Relaxed structures from a DFT study of interstitial H in amorphous In-W oxide (In:W = 14:1)

They can include metastable forms and reference structures, such as a clean host or a free molecule. Learned potentials proposed many of the starting structures, and made any amorphous part.

A periodic cell (HIn56O96W4, charge +1), relaxed in r2SCAN:
157
Lattice="12.6069 0 0 0 12.6069 0 0 0 12.6069" pbc="T T T"
In 6.632 3.07 0.201
O 4.501 3.772 0.177
O 1.199 9.416 0.242
O 8.292 1.757 0.442
O 12.14 4.704 0.482
In 1.575 5.28 0.472
O 5.4 1.29 0.612
In 10.911 12.557 0.777
O 11.181 2.092 0.936
O 1.778 3.186 1.017
O 9.451 4.335 0.992
O 8.985 11.655 0.978
In 7.061 12.575 0.999
O 2.544 0.609 1.062
In 10.706 6.11 1.104
O 6.654 6.505 1.148
O 8.881 8.257 1.054
O 5.881 10.794 1.286
O 0.059 11.616 1.328
In 4.819 5.57 1.392
In 3.698 2.224 1.519
In 2.799 8.534 1.478
O 2.925 6.42 1.565
O 12.131 7.578 1.582
In 6.616 8.612 1.671
O 2.841 10.663 1.889
O 6.27 4.008 2.075
In 12.442 9.684 2.117
In 12.559 3.215 2.225
In 9.342 2.264 2.327
In 8.022 5.248 2.346
O 4.705 8.554 2.587
O 0.97 5.044 2.769
In 1.534 12.322 2.751
O 10.461 0.427 2.924
O 7.649 0.64 2.972
O 9.779 6.294 2.989
O 10.504 10.025 3.031
In 4.568 10.825 3.032
In 8.977 11.496 3.036
O 1.411 8.588 3.166
O 7.715 9.525 3.236
O 0.83 1.61 3.372
O 3.759 3.039 3.437
In 9.433 8.267 3.351
In 0.288 6.871 3.644
O 10.964 3.04 3.741
O 8.22 3.55 3.736
O 4.64 5.66 3.661
In 2.694 4.962 3.934
O 3.241 0.031 4.018
O 7.203 6.376 4.002
O 0.293 10.914 3.987
In 5.786 3.843 4.121
In 11.637 1.167 4.511
In 4.294 7.694 4.551
O 11.416 8.179 4.609
O 5.8 11.534 4.676
O 3.652 9.758 4.773
In 2.547 1.905 4.914
In 7.256 0.72 5.001
O 2.345 6.85 5.006
O 12.119 5.475 5.061
In 1.591 9.685 5.091
In 11.055 10.313 5.115
O 8.828 11.316 5.18
In 7.16 9.984 5.263
O 5.974 2.328 5.424
In 9.561 3.506 5.383
O 8.787 8.016 5.525
O 6.123 8.149 5.476
O 2.295 3.9 5.648
O 9.237 1.471 5.661
W 7.262 6.515 5.817
In 10.574 6.605 5.751
In 3.884 11.749 5.885
O 11.376 12.236 5.919
O 0.595 1.764 5.989
O 8.789 5.43 5.989
O 5.974 5.26 6.179
In 0.345 3.968 6.379
O 1.86 11.341 6.381
O 3.583 1.235 6.709
O 0.87 8.703 6.851
O 7.004 0.371 7.049
O 10.935 3.694 6.971
O 4.218 7.305 7.038
In 0.464 0.003 7.139
O 10.511 10.008 7.125
In 9.605 12.6 7.119
In 2.157 7.139 7.162
O 7.283 9.952 7.39
In 5.542 1.948 7.476
O 4.441 10.589 7.494
O 0.521 5.864 7.619
H 12.289 6.379 7.597
O 7.239 7.239 7.605
O 10.693 7.18 7.717
In 8.942 8.657 7.67
In 4.793 5.542 8.043
In 5.522 8.778 7.998
O 11.349 0.884 8.324
O 7.167 3.114 8.25
In 12 8.999 8.333
O 4.178 3.534 8.443
In 2.599 2.099 8.508
O 0.914 3.372 8.452
In 6.687 11.658 8.611
O 1.746 0.162 8.865
In 11.336 2.974 8.896
O 4.986 0.41 9.013
O 8.761 12.168 9.069
O 8.777 5.138 9.168
O 2.837 6.211 9.171
In 3.446 11.292 9.177
O 12.066 10.794 9.454
O 9.858 8.784 9.578
O 5.976 5.019 9.69
In 0.865 5.375 9.708
O 5.022 7.577 9.749
O 2.751 9.09 9.686
O 5.688 10.187 9.656
W 7.651 3.924 9.78
In 10.316 6.548 9.759
O 12.443 7.497 9.8
In 12.31 0.199 10.094
O 11.425 4.774 10.11
In 10.09 10.814 10.2
O 9.313 2.814 10.307
O 3.305 2.107 10.657
O 6.7 2.297 10.726
In 3.991 4.195 10.734
W 3.359 7.716 10.685
O 12.187 2.287 10.789
O 8.353 7.221 10.835
In 8.485 0.907 10.946
In 4.989 0.865 11.094
O 1.888 4.309 11.181
O 10.427 0.016 11.292
O 8.375 10.149 11.273
O 3.836 11.557 11.274
In 6.424 6.595 11.366
O 6.759 12.263 11.427
O 1.806 7.015 11.545
O 0.993 0.14 11.606
O 7.429 4.626 11.592
O 4.364 6.131 11.686
In 5.694 10.33 11.702
In 1.477 2.15 11.828
O 10.591 7.075 11.846
In 12.456 8.244 11.783
In 10.758 3.458 11.945
W 9.047 8.597 11.876
O 10.751 9.563 11.999
O 3.91 8.741 12.106
O 6.734 8.59 12.193
In 2.139 11.385 12.586

A periodic cell (HIn56O96W4, charge +1), relaxed in HSE06:
157
Lattice="12.6069 0 0 0 12.6069 0 0 0 12.6069" pbc="T T T"
In 6.622 3.062 0.233
O 4.489 3.789 0.208
O 1.188 9.405 0.243
In 1.583 5.262 0.444
O 8.28 1.759 0.489
O 12.155 4.714 0.48
O 5.391 1.298 0.632
In 10.911 12.54 0.775
O 11.192 2.084 0.937
O 9.494 4.365 0.945
O 2.56 0.602 1.049
O 1.763 3.173 0.988
O 8.906 8.282 1.016
O 8.993 11.686 1.006
In 7.053 12.579 1.036
In 10.719 6.127 1.083
O 6.65 6.518 1.207
O 5.885 10.788 1.279
O 0.061 11.616 1.329
In 4.819 5.582 1.403
In 3.685 2.23 1.525
O 2.919 6.422 1.498
In 2.788 8.523 1.492
O 12.068 7.597 1.685
In 6.604 8.622 1.657
O 2.843 10.657 1.881
O 6.278 4.007 2.085
In 12.459 9.69 2.126
In 12.578 3.221 2.226
In 9.403 2.239 2.313
In 8.046 5.197 2.325
O 4.692 8.556 2.59
In 1.569 12.315 2.734
O 0.965 5.058 2.766
O 10.47 0.428 2.938
O 9.722 6.31 2.942
O 7.625 0.57 3.011
O 10.527 10.041 3.021
In 4.567 10.789 3.028
In 8.988 11.499 3.055
O 1.412 8.59 3.18
O 7.74 9.48 3.208
O 0.878 1.599 3.336
In 9.485 8.278 3.318
O 3.744 3.052 3.429
O 4.564 5.681 3.647
O 8.348 3.467 3.665
In 0.262 6.887 3.655
O 11.052 3.002 3.783
In 2.654 4.964 3.947
O 3.251 0.03 4.032
O 0.309 10.926 3.985
In 5.768 3.947 4.115
O 7.106 5.94 4.116
In 11.729 1.129 4.469
In 4.277 7.694 4.576
O 11.378 8.184 4.63
O 5.79 11.475 4.641
O 3.653 9.748 4.792
In 2.566 1.907 4.908
In 7.21 0.785 4.999
O 2.34 6.848 5.027
O 12.096 5.496 5.062
In 1.602 9.722 5.1
In 11.047 10.312 5.106
In 7.158 9.944 5.212
O 8.869 11.237 5.17
O 6.194 8.037 5.325
O 6.008 2.459 5.419
In 9.577 3.452 5.379
O 8.763 7.91 5.487
O 2.262 3.888 5.629
O 9.137 1.45 5.76
In 10.537 6.586 5.757
W 7.252 6.447 5.863
In 3.926 11.76 5.889
O 11.416 12.235 5.905
O 0.619 1.753 5.96
O 8.789 5.368 6.054
In 0.334 3.971 6.359
O 5.93 5.302 6.367
O 1.897 11.371 6.379
O 3.585 1.282 6.717
O 0.862 8.743 6.845
O 6.724 0.359 6.951
O 10.955 3.638 6.961
O 4.213 7.404 7.034
In 0.507 0.029 7.13
O 10.482 10.006 7.109
In 9.693 12.574 7.112
In 2.15 7.184 7.156
O 7.242 9.934 7.321
In 5.508 2.03 7.464
O 4.447 10.647 7.541
O 0.527 5.877 7.599
H 12.297 6.381 7.583
O 7.233 7.259 7.609
In 8.913 8.652 7.64
O 10.67 7.186 7.71
In 5.506 8.815 8.04
In 4.768 5.651 8.144
O 11.391 0.88 8.324
O 7.161 3.084 8.323
In 11.965 9.01 8.301
O 0.919 3.376 8.436
In 2.611 2.13 8.526
O 4.158 3.587 8.502
In 6.644 11.68 8.526
O 1.759 0.191 8.862
In 11.374 2.972 8.894
O 8.728 12.175 8.986
O 4.973 0.44 9.057
O 2.814 6.261 9.126
O 8.776 5.118 9.222
In 3.439 11.375 9.188
O 12.011 10.8 9.432
O 9.809 8.79 9.552
O 5.997 5.022 9.717
In 0.882 5.378 9.678
In 10.321 6.55 9.748
O 5.012 7.559 9.726
O 2.779 9.109 9.713
O 5.788 10.197 9.655
W 7.64 3.923 9.824
O 12.434 7.535 9.757
In 12.291 0.177 10.104
O 11.45 4.782 10.082
In 10.031 10.822 10.152
O 9.307 2.816 10.364
O 3.307 2.101 10.689
W 3.355 7.731 10.696
O 6.7 2.303 10.777
O 12.191 2.275 10.793
In 4.002 4.176 10.764
O 8.378 7.203 10.875
In 8.478 0.926 10.992
In 5.002 0.863 11.12
O 1.897 4.318 11.155
O 10.4 0.001 11.279
O 8.373 10.146 11.291
O 3.861 11.54 11.276
In 6.432 6.592 11.375
O 1.796 7.024 11.492
O 6.78 12.287 11.475
O 1.013 0.113 11.579
O 7.401 4.622 11.634
O 4.367 6.13 11.654
In 12.466 8.301 11.705
In 5.761 10.348 11.684
In 1.478 2.126 11.818
O 10.641 7.102 11.829
In 10.776 3.466 11.948
W 9.074 8.602 11.861
O 10.756 9.576 11.944
O 3.899 8.72 12.113
O 6.72 8.575 12.19
In 2.163 11.379 12.58

A periodic cell (HIn56O96W4, charge +1), relaxed in r2SCAN:
157
Lattice="12.6069 0 0 0 12.6069 0 0 0 12.6069" pbc="T T T"
In 2.135 11.41 0.03
In 6.629 3.138 0.239
O 4.475 3.82 0.225
O 1.218 9.447 0.218
O 12.005 4.686 0.417
O 8.266 1.803 0.475
In 1.417 5.322 0.515
O 5.396 1.341 0.583
O 9.297 4.52 0.789
In 10.555 6.229 0.814
In 10.879 12.55 0.813
O 9.033 8.112 0.888
In 7.038 0.004 1.009
O 11.036 2.087 0.986
O 1.719 3.153 0.998
O 8.954 11.65 0.983
O 2.628 0.487 1.217
O 6.722 6.535 1.213
O 12.139 7.537 1.306
O 5.875 10.826 1.31
O 0.019 11.584 1.315
In 3.648 2.212 1.47
In 4.868 5.602 1.461
In 2.692 8.459 1.58
O 2.892 6.313 1.673
In 6.645 8.623 1.704
In 12.352 9.624 2.045
O 2.757 10.558 1.959
O 6.325 4.051 2.121
In 12.495 3.14 2.179
In 8.109 5.273 2.422
In 9.274 2.137 2.451
O 4.694 8.504 2.567
O 0.811 5.01 2.674
In 1.472 12.241 2.81
O 10.05 6.298 2.895
O 10.453 0.32 2.976
O 7.668 0.619 2.973
In 4.514 10.812 3.025
In 8.959 11.352 3.019
O 10.45 9.826 3.089
O 1.176 8.35 3.155
O 7.735 9.461 3.257
O 0.789 1.564 3.356
O 3.749 3.054 3.357
In 12.348 6.691 3.386
O 10.96 3.002 3.714
In 2.619 4.98 3.713
O 4.648 5.659 3.677
In 9.364 8.068 3.701
O 8.306 3.602 3.763
O 0.259 10.785 3.948
O 7.434 6.578 4.042
O 3.181 12.554 4.046
In 5.737 3.849 4.139
In 11.625 1.173 4.54
In 4.348 7.677 4.551
O 3.52 9.661 4.711
O 5.729 11.447 4.679
O 11.375 8.102 4.8
In 2.592 1.874 4.857
O 2.38 6.827 4.925
In 7.323 0.661 5.007
O 12.141 5.338 5.043
In 1.479 9.438 5.041
In 11.057 10.302 5.114
O 8.741 11.36 5.171
O 5.955 2.237 5.3
In 7.099 9.943 5.316
In 9.718 3.651 5.379
O 2.334 3.9 5.462
O 9.293 1.549 5.683
O 5.969 8.167 5.678
O 8.584 8.217 5.665
H 2.415 6.407 5.797
W 7.366 6.519 5.931
In 3.742 11.579 5.88
O 11.393 12.226 5.897
O 0.665 1.715 5.993
O 5.942 5.341 6.119
O 8.755 5.418 6.102
In 0.5 3.901 6.423
In 11.878 6.792 6.419
O 1.713 11.101 6.396
O 3.535 1.046 6.642
O 0.628 8.546 6.849
O 6.981 0.319 7.028
O 11.057 3.707 6.989
O 10.444 10.141 7.147
In 0.493 12.556 7.128
In 9.627 12.604 7.099
O 3.936 7.294 7.236
In 5.491 1.852 7.32
O 0.896 5.854 7.533
O 7.211 9.971 7.479
O 4.28 10.433 7.504
O 7.26 7.222 7.685
In 8.9 8.736 7.72
O 10.536 7.29 7.842
In 4.554 5.397 7.864
O 4.127 3.389 7.982
In 5.474 8.706 8.013
In 2.034 7.61 8.13
O 7.09 2.998 8.2
O 11.365 0.845 8.331
In 11.841 9.149 8.445
In 2.664 1.991 8.476
O 0.944 3.233 8.488
In 6.705 11.68 8.662
O 1.768 0.102 8.873
In 11.211 2.926 8.894
O 4.95 0.415 9.008
O 8.578 5.087 9.104
O 8.746 12.264 9.081
In 3.524 11.273 9.227
In 0.869 5.158 9.544
O 3.011 6 9.495
O 5.732 4.854 9.576
O 0.27 7.712 9.618
O 9.885 8.975 9.607
O 12.091 10.873 9.567
W 7.416 3.895 9.706
In 10.131 6.396 9.665
O 2.832 8.91 9.694
O 5.6 10.247 9.68
O 5.153 7.615 9.933
O 11.423 4.798 9.954
In 12.372 0.261 10.123
In 10.076 10.979 10.23
O 9.266 2.852 10.284
O 3.341 2.255 10.603
O 6.691 2.314 10.742
O 8.394 7.293 10.722
O 12.107 2.337 10.795
In 3.923 4.36 10.837
W 3.517 7.689 10.923
In 8.469 0.972 10.962
In 4.964 0.915 11.087
O 1.791 4.369 11.24
O 10.43 0.12 11.334
O 8.382 10.238 11.293
O 3.825 11.604 11.317
O 6.75 12.313 11.419
O 7.251 4.676 11.528
In 6.544 6.672 11.468
O 10.721 7.164 11.531
O 1.057 0.263 11.653
In 1.434 2.289 11.731
O 1.93 7.065 11.737
In 12.561 8.3 11.652
In 5.738 10.378 11.731
W 9.137 8.678 11.777
O 4.487 6.223 11.887
In 10.615 3.42 11.976
O 10.811 9.624 12.004
O 6.81 8.655 12.237
O 3.965 8.854 12.222

A periodic cell (HIn56O96W4, charge +1), relaxed in HSE06:
157
Lattice="12.6069 0 0 0 12.6069 0 0 0 12.6069" pbc="T T T"
In 2.144 11.412 0.017
O 1.228 9.457 0.213
In 6.618 3.14 0.27
O 4.462 3.828 0.267
O 12.005 4.696 0.428
O 8.254 1.816 0.512
In 1.418 5.305 0.517
O 5.387 1.353 0.594
O 9.301 4.596 0.728
In 10.571 6.265 0.791
O 9.078 8.136 0.832
In 10.872 12.547 0.822
In 7.029 0.012 1.03
O 11.024 2.088 1.02
O 1.698 3.137 0.997
O 8.956 11.676 1.008
O 2.622 0.487 1.196
O 6.72 6.553 1.227
O 12.136 7.565 1.318
O 5.87 10.836 1.314
O 0.003 11.577 1.323
In 3.632 2.209 1.475
In 4.867 5.619 1.463
O 2.883 6.324 1.647
In 2.677 8.462 1.579
In 6.634 8.636 1.694
O 2.762 10.561 1.948
O 6.34 4.071 2.139
In 12.357 9.627 2.063
In 12.498 3.139 2.202
In 8.135 5.264 2.412
In 9.287 2.086 2.485
O 4.686 8.509 2.557
O 0.811 5.014 2.673
In 1.491 12.228 2.792
O 10.048 6.324 2.869
O 10.456 0.305 3
O 7.665 0.591 2.991
In 4.507 10.798 3.022
In 8.953 11.338 3.029
O 10.451 9.828 3.104
O 1.176 8.358 3.164
O 7.744 9.428 3.245
O 0.811 1.54 3.341
O 3.731 3.039 3.359
In 12.346 6.7 3.386
O 8.399 3.585 3.704
In 2.598 4.978 3.73
O 4.616 5.648 3.655
In 9.375 8.064 3.716
O 11.016 2.962 3.772
O 0.259 10.792 3.954
O 3.175 12.543 4.045
In 5.677 3.849 4.117
O 7.427 6.517 4.053
In 11.686 1.133 4.528
In 4.349 7.684 4.524
O 3.508 9.657 4.709
O 5.713 11.406 4.664
O 11.377 8.1 4.798
In 2.58 1.851 4.862
O 2.423 6.819 4.93
In 7.309 0.643 5.012
In 1.48 9.455 5.048
O 12.19 5.378 5.058
In 11.06 10.308 5.108
O 8.71 11.344 5.158
O 6.001 2.28 5.287
In 7.088 9.916 5.305
In 9.705 3.605 5.388
O 2.292 3.868 5.437
O 9.22 1.542 5.727
O 5.959 8.144 5.653
O 8.566 8.172 5.65
H 2.464 6.438 5.814
W 7.343 6.485 5.926
In 3.744 11.572 5.878
O 11.389 12.229 5.918
O 0.668 1.688 5.99
O 8.689 5.348 6.11
O 5.898 5.355 6.127
In 0.485 3.893 6.419
In 11.905 6.816 6.429
O 1.713 11.116 6.388
O 3.548 1.039 6.628
O 0.641 8.55 6.841
O 6.864 0.302 6.992
O 11.058 3.684 6.979
In 9.662 0.043 7.115
O 10.437 10.093 7.1
In 0.499 12.552 7.152
In 5.486 1.881 7.293
O 3.925 7.301 7.29
O 7.196 9.944 7.463
O 4.286 10.452 7.519
O 0.901 5.859 7.562
O 7.255 7.213 7.664
In 8.892 8.709 7.69
O 10.539 7.271 7.844
O 4.115 3.39 7.921
In 4.54 5.4 7.887
In 5.462 8.704 8.03
In 2.017 7.619 8.158
O 11.359 0.897 8.34
O 7.095 2.965 8.251
In 11.819 9.172 8.428
In 2.692 1.987 8.476
O 0.963 3.212 8.47
In 6.688 11.673 8.612
O 1.784 0.116 8.869
In 11.197 2.952 8.907
O 4.949 0.432 9.032
O 8.723 12.284 9.042
O 8.558 5.07 9.156
In 3.551 11.315 9.228
O 12.021 10.967 9.438
In 0.912 5.093 9.528
O 3.021 5.97 9.514
O 5.705 4.801 9.573
O 0.295 7.831 9.601
O 9.862 9.004 9.566
W 7.389 3.886 9.737
In 10.13 6.377 9.656
O 2.869 8.886 9.705
O 5.62 10.267 9.682
O 11.459 4.816 9.911
O 5.168 7.601 9.948
In 12.344 0.29 10.133
In 10.044 11.004 10.181
O 9.269 2.857 10.329
O 3.356 2.267 10.613
O 8.419 7.298 10.729
O 6.702 2.314 10.782
O 12.105 2.354 10.815
In 3.931 4.366 10.879
W 3.529 7.679 10.931
In 8.464 0.985 10.997
In 4.976 0.918 11.099
O 10.411 0.113 11.337
O 1.798 4.353 11.254
O 8.409 10.242 11.301
O 3.833 11.604 11.316
O 7.188 4.678 11.543
In 6.567 6.698 11.499
O 10.761 7.174 11.494
O 6.76 12.326 11.457
O 1.057 0.255 11.631
In 12.592 8.309 11.638
In 1.441 2.276 11.732
O 1.935 7.056 11.715
W 9.187 8.692 11.74
In 5.753 10.391 11.726
O 4.508 6.221 11.894
O 10.848 9.63 11.926
In 10.61 3.421 12.015
O 6.805 8.675 12.244
O 3.963 8.837 12.221

A periodic cell (HIn56O96W4, charge -1), relaxed in r2SCAN:
157
Lattice="12.6069 0 0 0 12.6069 0 0 0 12.6069" pbc="T T T"
In 2.099 11.428 0.028
O 4.477 3.775 0.117
In 6.607 3.066 0.169
O 1.166 9.499 0.24
O 12.17 4.697 0.339
O 8.269 1.739 0.409
In 1.623 5.28 0.436
O 5.392 1.3 0.6
In 10.9 12.592 0.797
O 11.166 2.116 0.944
O 1.755 3.132 0.917
O 9.39 4.262 0.982
O 8.798 8.461 1.015
O 8.994 11.657 1.034
In 7.067 12.575 1.011
In 10.703 6.051 1.089
O 6.609 6.532 1.098
O 2.623 0.513 1.2
O 5.862 10.833 1.297
In 4.8 5.559 1.361
O 12.059 7.685 1.409
In 2.778 8.525 1.449
O 0.022 11.643 1.4
In 3.654 2.235 1.473
O 2.961 6.446 1.551
In 6.668 8.649 1.685
O 6.25 3.996 2.037
O 2.788 10.606 1.956
In 12.441 9.678 2.121
In 12.544 3.285 2.208
In 9.305 2.293 2.323
In 7.923 5.283 2.297
O 4.747 8.572 2.567
O 1.195 4.959 2.67
H 11.502 5.359 2.725
O 9.498 6.476 2.717
In 1.511 12.306 2.821
O 10.448 0.441 2.944
O 7.664 0.69 2.979
In 4.55 10.823 3.032
O 1.321 8.398 3.138
In 9.004 11.484 3.101
O 10.523 9.979 3.203
O 7.719 9.594 3.29
O 0.808 1.642 3.357
O 3.79 3.028 3.4
In 0.079 6.691 3.406
O 4.696 5.635 3.646
In 9.412 8.245 3.597
O 10.902 3.046 3.731
O 8.152 3.643 3.777
In 2.729 5.014 4.021
O 7.195 6.613 4
O 0.371 10.762 4.003
O 3.202 0 4.072
In 5.822 3.814 4.124
In 11.632 1.216 4.508
In 4.415 7.676 4.496
O 11.356 7.923 4.736
O 3.651 9.724 4.737
O 5.743 11.546 4.7
In 2.642 1.9 4.888
In 7.266 0.693 5.032
O 12.49 5.272 5.008
O 2.508 6.918 5.06
In 1.636 9.421 5.071
In 11.247 10.198 5.19
In 7.105 10.016 5.327
O 8.678 11.479 5.254
O 5.915 2.26 5.411
In 9.579 3.594 5.363
O 6.039 8.208 5.64
O 8.628 8.267 5.603
O 9.237 1.57 5.733
O 2.531 3.859 5.72
O 9.05 5.647 5.848
W 7.465 6.603 5.795
In 3.798 11.648 5.901
O 11.382 12.227 5.85
O 0.659 1.735 5.976
O 6.219 5.21 6.05
In 11.302 6.319 6.259
O 1.774 11.179 6.368
In 0.57 3.88 6.481
O 3.567 1.141 6.719
O 11.006 3.859 6.94
O 0.814 8.552 6.859
O 6.989 0.357 7.108
O 10.559 10.038 7.141
In 0.477 12.557 7.105
In 9.61 12.581 7.08
In 2.176 6.99 7.199
O 4.25 7.105 7.177
In 5.528 1.877 7.468
O 7.26 9.964 7.49
O 4.333 10.452 7.481
O 0.531 5.785 7.586
O 7.247 7.18 7.613
In 8.939 8.712 7.711
In 5.049 5.335 7.823
O 10.528 7.263 7.827
In 5.501 8.711 7.973
O 7.086 3.172 8.223
O 11.36 0.878 8.281
O 4.181 3.5 8.391
In 12.014 8.965 8.394
In 2.644 1.994 8.517
O 0.933 3.223 8.502
In 6.709 11.657 8.705
In 11.32 2.979 8.843
O 1.734 0.086 8.865
O 4.934 0.391 9.023
O 8.786 12.191 9.071
O 8.732 5.138 9.155
In 3.46 11.203 9.213
O 2.73 6.326 9.327
O 12.087 10.799 9.461
O 9.846 8.855 9.611
O 5.93 5.046 9.681
In 0.757 5.461 9.672
O 2.656 9.14 9.739
O 5.575 10.236 9.671
W 7.621 3.919 9.779
In 10.236 6.562 9.817
O 4.981 7.689 9.836
O 12.385 7.492 9.883
In 12.339 0.199 10.077
O 11.35 4.765 10.072
In 10.115 10.848 10.224
O 9.262 2.804 10.267
O 3.295 2.143 10.628
O 6.669 2.298 10.696
O 12.1 2.285 10.739
In 3.959 4.268 10.655
W 3.289 7.733 10.681
O 8.268 7.289 10.782
In 8.469 0.896 10.94
In 4.954 0.872 11.101
O 1.853 4.362 11.097
O 8.341 10.229 11.24
O 10.432 0.047 11.306
O 3.784 11.6 11.314
In 6.363 6.655 11.351
O 6.729 12.271 11.408
O 7.395 4.642 11.562
O 0.968 0.233 11.659
In 1.404 2.271 11.687
O 4.323 6.146 11.69
O 1.767 7.078 11.685
In 5.582 10.328 11.734
In 10.713 3.45 11.929
O 10.463 7.083 11.87
In 12.4 8.246 11.867
W 8.983 8.665 11.854
O 10.718 9.602 11.993
O 3.871 8.776 12.137
O 6.695 8.642 12.185

A periodic cell (HIn56O96W4, charge -1), relaxed in HSE06:
157
Lattice="12.6069 0 0 0 12.6069 0 0 0 12.6069" pbc="T T T"
In 2.114 11.437 0.021
In 6.583 3.063 0.197
O 4.459 3.796 0.153
O 1.165 9.527 0.238
O 12.169 4.705 0.354
In 1.621 5.278 0.429
O 8.244 1.753 0.461
O 5.372 1.311 0.602
In 10.879 12.592 0.81
O 11.153 2.112 0.943
O 1.742 3.119 0.875
O 9.418 4.289 0.968
O 8.789 8.521 0.97
In 7.046 12.584 1.042
In 10.708 6.08 1.072
O 6.594 6.546 1.11
O 8.985 11.682 1.053
O 2.627 0.494 1.209
O 5.855 10.838 1.308
In 4.796 5.574 1.376
O 12.051 7.723 1.379
In 2.761 8.521 1.45
O 12.602 11.644 1.413
In 3.628 2.23 1.463
O 2.95 6.445 1.537
In 6.672 8.661 1.678
O 2.786 10.593 1.959
O 6.259 4.014 2.05
In 12.441 9.681 2.129
In 12.564 3.255 2.184
In 9.32 2.305 2.328
In 7.935 5.279 2.28
O 9.446 6.553 2.626
O 4.749 8.566 2.568
O 1.186 4.938 2.661
H 11.464 5.429 2.752
In 1.52 12.284 2.812
O 10.424 0.458 2.961
O 7.636 0.646 3.003
In 4.541 10.793 3.039
O 1.305 8.376 3.144
In 8.992 11.484 3.112
O 10.517 9.987 3.222
O 0.813 1.614 3.325
O 7.727 9.575 3.292
O 3.786 3 3.385
In 0.061 6.683 3.398
O 4.67 5.613 3.641
In 9.43 8.247 3.626
O 10.947 3.041 3.736
O 8.211 3.631 3.736
In 2.706 5.01 4.021
O 7.195 6.556 4.013
O 0.37 10.744 4.003
In 5.8 3.805 4.105
O 3.183 12.581 4.083
In 11.666 1.206 4.483
In 4.42 7.666 4.482
O 11.356 7.911 4.737
O 3.624 9.699 4.738
O 5.718 11.501 4.705
In 2.658 1.875 4.88
In 7.25 0.679 5.036
O 12.55 5.301 5.036
O 2.548 6.898 5.077
In 1.621 9.402 5.078
In 11.248 10.23 5.183
In 7.098 9.995 5.318
O 8.661 11.477 5.262
O 5.936 2.276 5.398
In 9.608 3.588 5.35
O 6.039 8.178 5.621
O 8.617 8.24 5.595
O 2.526 3.827 5.683
O 9.188 1.596 5.759
O 9.045 5.623 5.845
W 7.469 6.573 5.791
O 0.67 1.716 5.94
In 3.774 11.614 5.904
O 11.372 12.251 5.86
O 6.23 5.188 6.054
In 11.355 6.328 6.276
O 1.744 11.168 6.359
In 0.598 3.865 6.478
O 3.584 1.113 6.703
O 11.042 3.842 6.927
O 0.829 8.52 6.867
In 9.619 0.037 7.081
O 6.944 0.353 7.091
O 10.585 9.982 7.105
In 0.489 12.574 7.107
In 2.201 6.975 7.203
O 4.269 7.075 7.225
In 5.535 1.887 7.45
O 7.25 9.936 7.477
O 4.316 10.432 7.492
O 0.577 5.754 7.616
O 7.25 7.165 7.594
In 8.945 8.693 7.681
In 5.086 5.306 7.821
O 10.53 7.231 7.83
In 5.5 8.701 7.976
O 11.38 0.896 8.291
O 7.094 3.15 8.284
O 4.203 3.476 8.325
In 12.011 8.973 8.379
In 2.689 1.966 8.509
O 0.967 3.148 8.465
In 6.716 11.651 8.668
In 11.412 2.999 8.834
O 1.759 0.074 8.852
O 4.94 0.397 9.032
O 8.781 12.209 9.041
O 8.71 5.127 9.223
In 3.488 11.215 9.224
O 2.712 6.389 9.346
O 12.051 10.822 9.423
O 9.823 8.858 9.573
O 5.898 5.02 9.699
In 0.759 5.56 9.715
O 5.592 10.266 9.67
W 7.607 3.907 9.829
In 10.224 6.564 9.816
O 2.667 9.171 9.78
O 12.374 7.537 9.886
O 4.972 7.721 9.858
In 12.33 0.193 10.086
O 11.374 4.782 10.057
In 10.091 10.854 10.187
O 9.228 2.817 10.354
O 3.323 2.174 10.622
O 6.661 2.298 10.74
O 12.095 2.29 10.743
In 3.97 4.284 10.689
W 3.291 7.759 10.694
O 8.255 7.296 10.793
In 8.467 0.9 10.989
In 4.969 0.875 11.1
O 1.856 4.382 11.075
O 8.333 10.232 11.208
O 10.421 0.036 11.308
O 3.805 11.607 11.323
In 6.357 6.668 11.374
O 6.741 12.289 11.45
O 1.007 0.245 11.624
In 1.413 2.288 11.634
O 7.336 4.646 11.594
O 4.322 6.161 11.689
O 1.751 7.086 11.684
In 5.603 10.348 11.73
W 8.981 8.682 11.827
In 10.718 3.46 11.936
O 10.457 7.101 11.852
In 12.395 8.28 11.868
O 10.706 9.608 11.937
O 6.682 8.658 12.185
O 3.856 8.773 12.158
